With GGA-PBEsol, we obtain for a single Co adatom on the Co/Cu(100) surface alloy with 25% Co in the top layer (remark: a lower site may have been missed; the added element's arrangement is assumed) a nearest-neighbour distance to Co at the preferred adsorption site of 2.13 Å, a height above the topmost atom of the clean surface at the most stable adsorption site of 1.41 Å, a QTAIM (Bader) charge at the minimum-energy site of 0.07 e and an unsigned Hirshfeld spin moment of the adatom in its ground-state adsorption site of 2.02 Bohr magnetons.